DFT results

Formula  Symmetry  System  Functional  Remark  Result
wurtzite AlN doped with Zr (6.25% of cation sites), charge-compensated by cation vacancies (2.08% of cation sites)  -  Al44Zr3N48 SQS (one configuration), (0001) film strained biaxially by -3%, homogeneous +P to -P or reverse switching through the layered hexagonal structure  r2SCAN+rVV10  -  transition-state cell volume normalised by the number of cation sites 18.83 Å^3; saddle-point c/a ratio 1.526; calculated bandgap (at the transition state) 2.92 eV
CH3 adsorbed on Ru(0001) precovered with 3.1 Me-amd per nm²  -  1.59 nm² cell, Me-amd: N,N'-dimethylacetamidinate  r2SCAN+rVV10//rev-vdW-DF2  the same calculation in rev-vdW-DF2 missed its lab check on clean surfaces  adsorption energy, with more negative values meaning stronger binding -1.86 eV
amorphous In-Ga-Zn-O (In:Ga:Zn = 1:4:1)  -  O atom (bonded to 3 Ga; 3.56 Å from the defect) at interstitial H (charge +1; as a hydroxyl; nearest metals Ga at 2.3 Å, Zn at 2.3 Å, Ga at 2.4 Å, Ga at 2.5 Å and In at 2.8 Å)  r2SCAN  such values missed their lab check; a learned potential made the glass  oxygen-17 quadrupolar coupling C_Q 6.25 MHz; electric-field-gradient (EFG) asymmetry η 0.29
α-Al2O3  -  point defect Tc_Al, charge +2, spin 1, about C1 symmetry, nucleus: Tc with 6 O at 1.85 to 1.99 Å, part of the defect and with the most spin  HSE06  -  local spin population from Voronoi analysis 1.546 electrons; Ns↑ − Ns↓ in the atom's PAW sphere 0.007 electrons; p contribution to the site's PAW-sphere spin magnetisation 0.006 electrons; d-projected spin magnetization within the atom's PAW sphere 1.511 electrons; f-projected spin magnetization within the atom's PAW sphere 0.002 electrons
β-Si3N4  P63/m, no. 176  Al_Si-H_i pair, μ_tot(q = 0) = 0 μB, μ_tot(q = -1) = 1 μB, q = 0 in a metastable atomic configuration  DD-r2SCAN  one charge is never the lowest (negative U)  mass-weighted atomic displacement between the relaxed 0 and -1 charge states 1.90 amu^½ Å; maximum ionic displacement between the 0 and -1 charge states 1.11 Å
fluorinated monoclinic HfO2(001) with a bridging F density of 7.6 nm⁻², after HF adsorption at 7.6 nm⁻²  -  removal of one surface atom as H2O(g), 1.05 nm^2 surface supercell  RPBE//r2SCAN+rVV10  not checked against measurements; a rebuilt layer, which a real surface needn't reach; an upper bound; the starting surface has a lower form  removal energy of the most easily removed site found, with surface species providing any ligands 0.28 eV
diamond cubic Si  Fd-3m  Se on Si's site next to interstitial Cl, net spin 0 μB at charge +1 and 1 μB at charge 0  HSE06  it has rearranged away from the named sites; depends on the cell's size; such energies were too low in their lab check  vertical excitation energy from the defect level to the CBM, initial charge state 0 0.08 eV; vertical optical emission energy, defect to valence band, charge 0 before capture 1.06 eV; vertical valence-band-to-defect transition energy, initial charge +1 1.10 eV
Mo  Im-3m, no. 229  adsorbed atomic S on the (110) surface, (5 4 -1) vicinal without reconstruction, 11.5 Å wide terraces separated by steps running along [1-11], step-bound S with 2-fold coordination to edge Mo, S–S spacing 8.1 Å along the step  PBEsol  not checked against measurements; on a coarse k-mesh; may be a saddle  energy above the most favorable binding site at the step 0.37 eV
Ge(111), with one H on each top Ge atom  -  etch step Cl2(g) → Cl (on a further Ge) + Cl (on the site's neighbour Ge), with the surface's Ge-Ge and Ge-Ge parted, and Ge-H formed (the first reaction of Cl2 near the Ge-Ge back bond of (*Ge)3GeH), 1.25 nm² cell  transition-state theory on HSE06-D3(BJ)//r2SCAN+rVV10  r2SCAN+rVV10 missed its lab check on barriers; a lower path may exist; another bond may react more easily; its electronic state is in doubt  log10 of the reaction rate per free site in s⁻¹ from the gas phase at 1 Torr and 25 °C -7.8; log10 of the reaction rate per free site in s⁻¹ from the gas phase at 1 Torr and 250 °C -3.3; log10 of the reaction rate per free site in s⁻¹ from the gas phase at 1 Torr and 600 °C -0.8; log₁₀ of the surface reaction rate constant k (s⁻¹) from the adsorbed state at 25 °C -1.6; log₁₀ of the surface reaction rate constant k (s⁻¹) from the adsorbed state at 250 °C 4.4; log₁₀ of the surface reaction rate constant k (s⁻¹) from the adsorbed state at 600 °C 7.6
amorphous In-Ga-Zn oxide (In:Ga:Zn = 1:1:4)  -  O atom (bonded to 1 Ga and 3 Zn; 3.31 Å from the defect) at an O vacancy with one H 3.8 Å away (charge -1; as H on metal; the missing O was bonded to 1 In, 1 Ga and 2 Zn; the metals nearest to the vacant site are Zn at 1.6 Å, In at 1.6 Å, Zn at 2.1 Å, Zn at 2.4 Å and Ga at 2.9 Å)  r2SCAN  not checked against measurements; a learned potential made the glass; it may ionize in a larger cell; metals trap two of the electrons, and in HSE06 such forms are almost never as stable as charge +1; without the cell's charged background, about 0.2 eV higher per unit of positive charge; with the core hole its sign may differ  initial-state oxygen 1s core-electron binding energy minus its mean value in the film without defects 0.60 eV; change in the atom's initial-state O 1s binding energy on introducing the defect 0.12 eV
CH3OH* → CH2OH* + H* on acac-precovered Ir(111) (3.1 acac/nm²)  -  1.61 nm² cell, acac: acetylacetonate  harmonic transition-state theory on r2SCAN+rVV10//rev-vdW-DF2  the same calculation in rev-vdW-DF2 missed its lab check on clean surfaces' barriers; the layer has a lower arrangement that the search missed; the search may have missed a lower arrangement of the layer  log10 of the forward rate coefficient in s⁻¹ at 200 °C -0.8; log10 of the forward rate coefficient in s⁻¹ at 300 °C 1.2; log10 of the forward rate coefficient in s⁻¹ at 400 °C 2.5; log10 of the reactive sticking coefficient at 300 °C, neglecting site blocking by the layer -10.4
clean wz-ZnO(10-10) surface  -  ordered monolayer of the alcohol C4H10O (R-OH → RO* + H*, R = butyl, H* on a surface anion), 4.47 molecules/nm², 3 per cell  rev-vdW-DF2  not checked against measurements; protons moved, so the layer isn't quite the equation's product  energy of reaction per attached molecule starting from the unfunctionalised substrate and the gas (negative if downhill) -1.60 eV; energy change per unit area on reaction of the gas with the uncoated surface (negative if energy is released) -7.2 eV/nm²
RhCl(CO)2/Rh(100) adsorption system  -  -  rev-vdW-DF2  this method missed its lab check; some starts fell apart, so it may be short-lived  adsorption energy, with more negative values meaning stronger binding -4.02 eV; E_form (ref. Rh(s), CH4(g), H2O(g), HCl(g), H2(g)) 1.02 eV
diamond(111), with one H on each top C atom, after adsorbing 13.7 H per nm²  -  removal of one surface atom as CH2(g), 0.88 nm^2 surface supercell  r2SCAN+rVV10  not checked against measurements; a rebuilt layer, which a real surface needn't reach; an upper bound  removal energy of the most easily removed site found, with surface species providing any ligands 6.48 eV
initially bare GaAs(110), after adsorbing 4.4 Br per nm²  -  removal of one surface atom as GaBr3(g), 1.35 nm² cell  HSE06//r2SCAN+rVV10  not checked against measurements; a rebuilt layer, which a real surface needn't reach; an upper bound  removal energy of the most easily removed site found, with surface species providing any ligands 2.61 eV
wurtzite AlN alloyed with Y at 33.3% of the cation sites  -  Al32Y16N48 SQS (one configuration), (0001) film strained biaxially by +3%, homogeneous +P to -P or reverse switching through the layered hexagonal structure  r2SCAN+rVV10  -  transition-state cell volume normalised by the number of cation sites 24.05 Å^3; saddle-point c/a ratio 1.357; calculated bandgap (at the transition state) 1.82 eV